Sc2PbSe4 in Pnma, No. 62 by HSE06 -> theoretical Eg (direct) 2.20 eV
V3ScO9 in C2/c, No. 15 by r2SCAN+U -> modulus of rigidity 24 GPa, Young's modulus 57 GPa